Simulation summary

Compound	Case	Functional	Remark	Perpendicular height of chlorine measured from the outermost atoms of the clean surface [angstrom]	Cl–Ru nearest-neighbour distance [angstrom]	Bader charge of the chlorine atom [e]
Ru(0001) with Cl at the transition state for inward diffusion	1.7 Cl atoms/nm², between its most stable site on the surface and that 2.15 to 4.3 Å deep	rev-vdW-DF2	the saddle leads to a state with a displaced host atom	-3.08	2.10	-0.46